{"compound": "BN", "space_group": "F-43m", "system": "interstitial P, with the pure elements as reservoirs", "method": "HSE06 hybrid DFT", "remark": "a lower state may be missing; not checked against measurements", "E_f(q = -1, E_F = E_VBM) [eV]": 21.61}